First-principles data

MnP-type ruthenium arsenide, (001) surface plane, terminated by As over Ru
functional: r²SCAN
tensile surface stress averaged over directions: 1.1 N/m

Cu2ZnSnS4 (I-4), Al on Sn's site, in the growth that favours it most
functional: r2SCAN with HSE06 band edges
formation energy with Fermi level at valence band top (charge 0): 0.90 eV
formation energy with Fermi level at valence band top (charge -1): 0.96 eV

YMn3Al4O12 (Im-3), (211) surface, ending in O over MnAl (out of YMnAl2) and O, from the bulk band edges
functional: HSE
electron affinity: 3.62 eV

c-indium oxide, F atom occupying an O lattice site adjacent to a Mg atom occupying an In lattice site
functional: PBE0
binding energy (positive if they attract) (F_O(+1) + Mg_In(0) → F_O–Mg_In(+1)): 0.28 eV
binding energy (positive if they attract) (F_O(+1) + Mg_In(-1) → F_O–Mg_In(0)): 0.68 eV